First-principles data

Within hybrid DFT (HSE06), As on Si's site next to Zn on Si's site in diamond cubic Si (Fd-3m) (charge 0, spin 1/2, about Cs symmetry, nucleus: Si with 4 Si at 2.36 to 2.37 Å, 2.36 Å from the atom with the most spin, mean of 2 alike) (remark: the isotropic part lacks core polarization) is found to have a Si-29 contact hyperfine constant of -8.92 MHz and a ²⁹Si anisotropic hyperfine parameter b (with A∥ = a + 2b) of -5.33 MHz.
An Ir substitutional on Si (Ir_Si) in alpha-quartz silicon dioxide (charge +2, spin 1/2, about C2 symmetry, nucleus: Si with 4 O at 1.58 to 1.74 Å, 3.2 Å from the atom with the most spin, mean of 2 alike) was studied in hybrid DFT (HSE06) (remark: the isotropic part lacks core polarization), where its Si-29 contact hyperfine constant equals -2.94 MHz and its ²⁹Si anisotropic hyperfine parameter b (with A∥ = a + 2b) equals -0.93 MHz.
Within PBEsol on HSE06 geometries, a C substitutional on N (C_N) in beta-silicon nitride (P6₃/m) (charge 0, spin 1/2, on the N site with 3 Si at a mean 1.73 Å, about C3h symmetry, nucleus: Si with 4 N at 1.73 Å, 4.32 Å from the atom with the most spin, mean of 6 alike) (remark: the isotropic part lacks core polarization) is found to have a Si-29 contact hyperfine constant of -0.98 MHz and a ²⁹Si anisotropic hyperfine parameter b (with A∥ = a + 2b) of -0.28 MHz.
Within r2SCAN on HSE06 geometries, the vacancy–H complex (Va_Si–Hᵢ) in beta-silicon carbide (3C polytype, charge -1, spin 1, about C3v symmetry, nucleus: Si with 4 C at 1.83 to 1.91 Å, 1.83 Å from the atom with the most spin, mean of 6 alike) (remark: the isotropic part lacks core polarization) is found to have a Si-29 contact hyperfine constant of 10.7 MHz and a ²⁹Si anisotropic hyperfine parameter b (with A∥ = a + 2b) of -0.43 MHz.
The C–Si complex (C_O–Si_Hf) in monoclinic hafnium dioxide (charge +3, spin 1/2, on the O site with 3 Hf at a mean 2.08 Å, about C1 symmetry, nucleus: Si with 4 O at 1.71 to 1.83 Å and 1 C at 1.84 Å, part of the defect, 1.84 Å from the atom with the most spin) was studied in hybrid DFT (HSE06) (remark: the isotropic part lacks core polarization), where its Si-29 contact hyperfine constant equals -58.0 MHz and its ²⁹Si anisotropic hyperfine parameter b (with A∥ = a + 2b) equals -5.87 MHz.
A vacancy of Si next to interstitial H in zinc-blende SiGe (F-43m) (an ordered alloy, charge 0, spin 1/2, about Cs symmetry, nucleus: Si with 4 Ge at 2.40 to 2.41 Å, 2.4 Å from the atom with the most spin, mean of 2 alike) was studied in PBEsol on HSE06 geometries (remark: the isotropic part lacks core polarization), where its Si-29 contact hyperfine constant equals -7.99 MHz and its ²⁹Si anisotropic hyperfine parameter b (with A∥ = a + 2b) equals -3.46 MHz.
Within hybrid DFT (HSE06), an Al substitutional on Si (Al_Si) in HfSiO₄ (hafnium orthosilicate) (I4₁/amd) (charge 0, spin 1/2, about Cs symmetry, nucleus: Si with 4 O at 1.62 to 1.63 Å, 3.29 Å from the atom with the most spin) (remark: a lower, rearranged state exists; the isotropic part lacks core polarization) is found to have a Si-29 contact hyperfine constant of 1.57 MHz and a ²⁹Si anisotropic hyperfine parameter b (with A∥ = a + 2b) of -0.33 MHz.